Calculated properties

We ran r2SCAN+rVV10 and r2SCAN on wurtzite CdSe in #186 and found that its average electronic permittivity ε_el is 6.36. As measured, it has an electronic permittivity of 6.35 (wurtzite).
When double perovskite Ca2LuNbO6 (T = 600 K) is calculated with r²SCAN, the phonon frequency below which 50% of the heat is carried for a grain size of 100 nm is 69 cm⁻¹ and the phonon frequency below which 90% of the heat is carried for a grain size of 100 nm is 287 cm⁻¹.
When rhombohedral CaBiO3 in #146 is calculated with r²SCAN (remark: signs depend on the cell's orientation), the r22^ion is -2.40 pm/V, the r11^ion is -3.74 pm/V, the r33^ion is 2.94 pm/V, the r13^ion is 3.47 pm/V, the r51^ion is 2.71 pm/V and the r41^ion is -0.20 pm/V.
We ran HSE06 with spin–orbit coupling on trigonal SrMg5Sb4 in #164 and found that its number density of carriers of each sign without doping at 600 K is 4.9e+16 per cm³ and its number density of carriers of each sign without doping at 900 K is 9.3e+17 per cm³.
We ran r²SCAN on triclinic CeHf3O8 in #1 (T = 600 K) and found that its median heat-carrier MFP is 11 nm, its median phonon group velocity (heat-carrying modes) is 2.7 km/s and its median lifetime of the phonons responsible for heat conduction is 3.5 ps.
When monoclinic IrWO6 in #14 (T = 600 K) is calculated with r²SCAN (remark: metallic, and in good metals electrons carry most of the heat; the lattice part leaves out scattering by electrons, so may be too high), the κ_L,a is 6.3 W/m·K, the lattice thermal conductivity κ_l in the b direction is 6.7 W/m·K and the c-axis lattice thermal conductivity is 7.1 W/m·K.
We ran r2SCAN with spin–orbit coupling on holes in C6H3CsN2O6 in P-1 (remark: The holes are so heavy that they may hop rather than move in bands, which the calculation assumes) and found that its thermoelectric power at 900 K and a carrier density of 1e+18 cm⁻³ is 743 μV/K, its thermoelectric power at 900 K and a carrier density of 1e+19 cm⁻³ is 550 μV/K, its thermoelectric power at 900 K and a carrier density of 1e+20 cm⁻³ is 351 μV/K and its thermoelectric power at 900 K and a carrier density of 1e+21 cm⁻³ is 146 μV/K.
We ran HSE06 with spin–orbit coupling on conduction electrons in monoclinic Ag2HgGeS4 in #7 and found that its thermoelectric power at 300 K and a carrier density of 1e+18 cm⁻³ is -267 μV/K, its thermoelectric power at 300 K and a carrier density of 1e+19 cm⁻³ is -103 μV/K and its thermoelectric power at 300 K and a carrier density of 1e+20 cm⁻³ is -28 μV/K.